DFT results

Crystal	Symmetry	Method	Result
Hf4N3	C2/m	r2SCAN meta-GGA	mean interband ε2 from 800 to 2500 nm 19
VRh4Zn2Ga	P4/mmm	r2SCAN meta-GGA	electrons per atom (filled shells, V 3d) 3.7; band centre from the Fermi level (filled shells, V 3d) -2.98 eV; electrons per atom (filled shells, Rh 4d) 8.5; band centre from the Fermi level (filled shells, Rh 4d) -3.10 eV; electrons per atom (filled shells, Zn 3d) 10; band centre from the Fermi level (filled shells, Zn 3d) -7.53 eV
YNi2Ga3	P6/mmm	r2SCAN meta-GGA	reflectance (450 nm) 45 %; reflectance (550 nm) 56 %; reflectance (633 nm) 60 %; reflectance (650 nm) 60 %
Zr5InSb2	I4/mcm	r2SCAN meta-GGA	states at the Fermi level 0.55 per eV per atom
Rh2IrZn5	I4/mmm	r2SCAN meta-GGA	states at Fermi level with spin-orbit coupling 0.30 per eV per atom; cohesive energy with spin-orbit coupling 3.40 eV/atom
La6SiSb2Te3	C2/m	r2SCAN+rVV10	mean Bader charge (La) 1.56 e; mean Bader charge (Si) -1.96 e; mean Bader charge (Sb) -1.67 e; mean Bader charge (Te) -1.36 e
NaTlMoBr6	P-31c	r2SCAN+U+rVV10	formation energy -1.0 eV/atom
RbTlIrF6	P-31c	r2SCAN meta-GGA	mean Bader charge (Rb) 0.93 e; mean Bader charge (Tl) 0.91 e; mean Bader charge (Ir) 2.14 e; mean Bader charge (F) -0.66 e